DFT results

r²SCAN run on CoPtZn6 (Fmmm) finished: calculated E_gap with SO coupling = 0.00 eV
HSE06 run on LaY2Te4 (Cmcm) finished: calculated E_gap with SO coupling = 0.00 eV
r²SCAN run on Zr6BiSb (Pm-3) finished: calculated E_gap with SO coupling = 0.00 eV
HSE06 run on Sr3Bi2 (tristrontium dibismuthide) (R-3) finished: calculated E_gap with SO coupling = 0.23 eV
r²SCAN run on HfTi3Zn2 (P4/mmm) finished: calculated E_gap with SO coupling = 0.00 eV
r²SCAN run on Ni2HfGa (P63/mmc) finished: calculated E_gap with SO coupling = 0.00 eV
HSE06 run on CaTeSe2 (P4/mmm) finished: calculated E_gap with SO coupling = 0.00 eV
r2SCAN+rVV10 run on BaBiSb (P21/m) finished: calculated E_gap with SO coupling = 0.00 eV
r²SCAN run on CuAuZn3 (P21/m) finished: calculated E_gap with SO coupling = 0.00 eV
r²SCAN run on Fe2WAl (P4/mmm) finished: calculated E_gap with SO coupling = 0.00 eV
HSE06 run on As2Te5 (C2/m) finished: calculated E_gap with SO coupling = 0.00 eV
r²SCAN run on Hf2NbPd9 (P4/mmm) finished: calculated E_gap with SO coupling = 0.00 eV